First-principles data

Task: estimate the HSE result for Mn on Al's site in alpha-Al2O3 (R-3c) (in its lowest form at each charge) (remark: the supercell may bias an open shell's anisotropy; not checked against measurements).
Answer: transition level above the valence band top at a hydrostatic volume change of -1.5% (0/-1) 3.987 eV, transition level above the valence band top at a hydrostatic volume change of +1.5% (0/-1) 3.783 eV, transition level above the valence band top at -2% biaxial strain in the (001) plane (0/-1) 4.088 eV, transition level above the valence band top at +2% biaxial strain in the (001) plane (0/-1) 3.476 eV, transition level above the valence band top at -1% strain under uniaxial stress along [100] in the most favourable orientation (0/-1) 3.954 eV and transition level above the valence band top at +1% strain under uniaxial stress along [100] in the most favourable orientation (0/-1) 3.849 eV

Task: estimate the HSE result for a $\mathrm{Mg_{C}}$ center in diamond (carbon) (in its lowest form at each charge).
Answer: transition level above the valence band top at a hydrostatic volume change of -1.5% (-1/-2) 2.972 eV, transition level above the valence band top at a hydrostatic volume change of +1.5% (-1/-2) 2.941 eV, transition level above the valence band top at -2% biaxial strain in the (001) plane in the most favourable orientation (-1/-2) 2.893 eV, transition level above the valence band top at +2% biaxial strain in the (001) plane in the most favourable orientation (-1/-2) 2.703 eV, transition level above the valence band top at -1% strain under uniaxial stress along [110] in the most favourable orientation (-1/-2) 2.955 eV and transition level above the valence band top at +1% strain under uniaxial stress along [110] in the most favourable orientation (-1/-2) 2.913 eV

Q: What does HSE give for the ($\mathrm{F_{O}}$–$\mathrm{N_{O}}$) defect complex in o-hafnium oxide (No. 29) (in its lowest form at each charge) (remark: the supercell may bias an open shell's anisotropy; its two charges lie on unlike sites or axes; not checked against measurements)?
A: The transition level above the valence band top at a hydrostatic volume change of -1.5% (+1/0) is 1.745 eV, the transition level above the valence band top at a hydrostatic volume change of +1.5% (+1/0) is 1.758 eV, the transition level above the valence band top at -2% biaxial strain in the (001) plane (+1/0) is 1.713 eV, the transition level above the valence band top at +2% biaxial strain in the (001) plane (+1/0) is 1.797 eV, the transition level above the valence band top at -1% strain under uniaxial stress along [100] (+1/0) is 1.721 eV and the transition level above the valence band top at +1% strain under uniaxial stress along [100] (+1/0) is 1.779 eV.

Q: What does HSE give for a $\mathrm{S_{O}}$ center in ordered Hf$_{0.5}$Zr$_{0.5}$O$_{2}$ (No. 7) (an ordered alloy, in its lowest form at each charge) (remark: not checked against measurements)?
A: The transition level above the valence band top at a hydrostatic volume change of -1.5% (+2/0) is 1.915 eV, the transition level above the valence band top at a hydrostatic volume change of +1.5% (+2/0) is 2.009 eV, the transition level above the valence band top at -2% biaxial strain in the (001) plane (+2/0) is 1.949 eV, the transition level above the valence band top at +2% biaxial strain in the (001) plane (+2/0) is 1.996 eV, the transition level above the valence band top at -1% strain under uniaxial stress along [100] (+2/0) is 1.959 eV and the transition level above the valence band top at +1% strain under uniaxial stress along [100] (+2/0) is 1.961 eV.

Q: What does HSE give for a vacancy of N in wurtzite GaN (P63mc) (in its lowest form at each charge) (remark: not checked against measurements)?
A: The transition level above the valence band top at a hydrostatic volume change of -1.5% (+1/0) is 3.131 eV, the transition level above the valence band top at -2% biaxial strain in the (001) plane (+1/0) is 2.968 eV, the transition level above the valence band top at -1% strain under uniaxial stress along [100] in the most favourable orientation (+1/0) is 3.038 eV and the transition level above the valence band top at +1% strain under uniaxial stress along [100] in the most favourable orientation (+1/0) is 3.100 eV.

Q: What does HSE give for the ($\mathrm{As_{Si}}$–$\mathrm{V_{C}}$) defect complex in 4H-silicon carbide (in its lowest form at each charge) (remark: its two charges lie on unlike sites or axes; not checked against measurements)?
A: The transition level above the valence band top at a hydrostatic volume change of -1.5% (+1/0) is 2.164 eV, the transition level above the valence band top at a hydrostatic volume change of +1.5% (+1/0) is 2.164 eV, the transition level above the valence band top at +2% biaxial strain in the (001) plane (+1/0) is 1.822 eV, the transition level above the valence band top at -1% strain under uniaxial stress along [100] in the most favourable orientation (+1/0) is 2.007 eV and the transition level above the valence band top at +1% strain under uniaxial stress along [100] in the most favourable orientation (+1/0) is 1.998 eV.

Q: What does HSE give for a $\mathrm{Ag_{Ga}}$ center in monoclinic gallium oxide (in its lowest form at each charge) (remark: the supercell may bias an open shell's anisotropy; not checked against measurements)?
A: The transition level above the valence band top at a hydrostatic volume change of -1.5% (0/-1) is 2.343 eV, the transition level above the valence band top at a hydrostatic volume change of +1.5% (0/-1) is 2.232 eV, the transition level above the valence band top at -2% biaxial strain in the (001) plane (0/-1) is 2.400 eV, the transition level above the valence band top at +2% biaxial strain in the (001) plane (0/-1) is 2.059 eV, the transition level above the valence band top at -1% strain under uniaxial stress along [100] (0/-1) is 2.281 eV and the transition level above the valence band top at +1% strain under uniaxial stress along [100] (0/-1) is 2.288 eV.

Q: What does HSE give for the ($\mathrm{V_{Ge}}$–$\mathrm{V_{O}}$) defect complex in tetragonal germanium dioxide (in its lowest form at each charge) (remark: the supercell may bias an open shell's anisotropy; not checked against measurements)?
A: The transition level above the valence band top at a hydrostatic volume change of -1.5% (-1/-2) is 1.592 eV, the transition level above the valence band top at a hydrostatic volume change of +1.5% (-1/-2) is 1.540 eV, the transition level above the valence band top at -2% biaxial strain in the (001) plane (-1/-2) is 1.609 eV, the transition level above the valence band top at +2% biaxial strain in the (001) plane (-1/-2) is 1.530 eV, the transition level above the valence band top at -1% strain under uniaxial stress along [100] in the most favourable orientation (-1/-2) is 1.588 eV and the transition level above the valence band top at +1% strain under uniaxial stress along [100] in the most favourable orientation (-1/-2) is 1.575 eV.

Task: estimate the HSE result for the ($\mathrm{F_{O}}$–$\mathrm{Mg_{In}}$) defect complex in bixbyite indium oxide (No. 206) (in its lowest form at each charge) (remark: the supercell may bias an open shell's anisotropy; not checked against measurements).
Answer: transition level above the valence band top at a hydrostatic volume change of -1.5% (+1/0) 0.325 eV, transition level above the valence band top at a hydrostatic volume change of +1.5% (+1/0) 0.378 eV, transition level above the valence band top at -2% biaxial strain in the (001) plane in the most favourable orientation (+1/0) 0.358 eV, transition level above the valence band top at +2% biaxial strain in the (001) plane in the most favourable orientation (+1/0) 0.378 eV, transition level above the valence band top at -1% strain under uniaxial stress along [110] in the most favourable orientation (+1/0) 0.344 eV and transition level above the valence band top at +1% strain under uniaxial stress along [110] in the most favourable orientation (+1/0) 0.355 eV

Task: estimate the HSE result for a $\mathrm{Si_{Hf}}$ center in hafnium silicate (HfSiO$_{4}$) (No. 141) (in its lowest form at each charge) (remark: the supercell may bias an open shell's anisotropy; not checked against measurements).
Answer: transition level above the valence band top at a hydrostatic volume change of -1.5% (-1/-2) 5.552 eV, transition level above the valence band top at a hydrostatic volume change of +1.5% (-1/-2) 5.210 eV, transition level above the valence band top at -1% strain under uniaxial stress along [100] in the most favourable orientation (-1/-2) 5.484 eV and transition level above the valence band top at +1% strain under uniaxial stress along [100] in the most favourable orientation (-1/-2) 5.322 eV

Task: estimate the HSE result for the ($\mathrm{N_{O}}$–$\mathrm{N_{O}}$) defect complex in IGZO (InGaZnO$_{4}$) (No. 10) (with its cations ordered, in its lowest form at each charge) (remark: the spin is unsure; the supercell may bias an open shell's anisotropy; its two charges lie on unlike sites or axes; not checked against measurements).
Answer: transition level above the valence band top at a hydrostatic volume change of -1.5% (+2/+1) 1.925 eV, transition level above the valence band top at -2% biaxial strain in the (001) plane (+2/+1) 1.953 eV, transition level above the valence band top at -1% strain under uniaxial stress along [100] (+2/+1) 2.081 eV and transition level above the valence band top at +1% strain under uniaxial stress along [100] (+2/+1) 2.053 eV

Task: estimate the HSE result for a $\mathrm{Hg_{Si}}$ center in zinc-blende Si$_{0.5}$Ge$_{0.5}$ (No. 216) (an ordered alloy, in its lowest form at each charge) (remark: not checked against measurements).
Answer: transition level above the valence band top at a hydrostatic volume change of -1.5% (-1/-2) 0.636 eV, transition level above the valence band top at a hydrostatic volume change of +1.5% (-1/-2) 0.628 eV, transition level above the valence band top at -2% biaxial strain in the (001) plane in the most favourable orientation (-1/-2) 0.608 eV, transition level above the valence band top at +2% biaxial strain in the (001) plane in the most favourable orientation (-1/-2) 0.538 eV, transition level above the valence band top at -1% strain under uniaxial stress along [110] in the most favourable orientation (-1/-2) 0.611 eV and transition level above the valence band top at +1% strain under uniaxial stress along [110] in the most favourable orientation (-1/-2) 0.614 eV

Q: What does HSE give for a $\mathrm{Ir_{Zr}}$ center in baddeleyite (zirconia) (in its lowest form at each charge) (remark: the supercell may bias an open shell's anisotropy; not checked against measurements)?
A: The transition level above the valence band top at a hydrostatic volume change of -1.5% (0/-1) is 2.645 eV, the transition level above the valence band top at a hydrostatic volume change of +1.5% (0/-1) is 2.583 eV, the transition level above the valence band top at -2% biaxial strain in the (001) plane (0/-1) is 2.824 eV, the transition level above the valence band top at +2% biaxial strain in the (001) plane (0/-1) is 2.481 eV, the transition level above the valence band top at -1% strain under uniaxial stress along [100] (0/-1) is 2.650 eV and the transition level above the valence band top at +1% strain under uniaxial stress along [100] (0/-1) is 2.560 eV.

Task: estimate the HSE result for a $\mathrm{Tl_{Si}}$ center in diamond cubic silicon (in its lowest form at each charge).
Answer: transition level above the valence band top at a hydrostatic volume change of -1.5% (0/-1) 0.196 eV, transition level above the valence band top at a hydrostatic volume change of +1.5% (0/-1) 0.206 eV, transition level above the valence band top at -2% biaxial strain in the (001) plane in the most favourable orientation (0/-1) 0.169 eV, transition level above the valence band top at +2% biaxial strain in the (001) plane in the most favourable orientation (0/-1) 0.110 eV, transition level above the valence band top at -1% strain under uniaxial stress along [110] in the most favourable orientation (0/-1) 0.171 eV and transition level above the valence band top at +1% strain under uniaxial stress along [110] in the most favourable orientation (0/-1) 0.188 eV

Task: estimate the HSE result for the ($\mathrm{Mg_{Al}}$–$\mathrm{H_{i}}$) defect complex in wurtzite aluminum nitride (in its lowest form at each charge) (remark: the pair may not be bound; not checked against measurements).
Answer: transition level above the valence band top at a hydrostatic volume change of -1.5% (0/-2) 4.016 eV, transition level above the valence band top at a hydrostatic volume change of +1.5% (0/-2) 3.965 eV, transition level above the valence band top at -2% biaxial strain in the (001) plane (0/-2) 4.196 eV, transition level above the valence band top at +2% biaxial strain in the (001) plane (0/-2) 3.765 eV, transition level above the valence band top at -1% strain under uniaxial stress along [100] in the most favourable orientation (0/-2) 4.038 eV and transition level above the valence band top at +1% strain under uniaxial stress along [100] in the most favourable orientation (0/-2) 3.958 eV

Task: estimate the HSE result for Mn on Si's site in Si2N2O (Cmc21) (in its lowest form at each charge) (remark: the supercell may bias an open shell's anisotropy; not checked against measurements).
Answer: transition level above the valence band top at a hydrostatic volume change of -1.5% (0/-1) 2.191 eV, transition level above the valence band top at a hydrostatic volume change of +1.5% (0/-1) 2.027 eV, transition level above the valence band top at -2% biaxial strain in the (001) plane (0/-1) 2.357 eV, transition level above the valence band top at +2% biaxial strain in the (001) plane (0/-1) 1.966 eV, transition level above the valence band top at -1% strain under uniaxial stress along [100] (0/-1) 2.133 eV and transition level above the valence band top at +1% strain under uniaxial stress along [100] (0/-1) 2.083 eV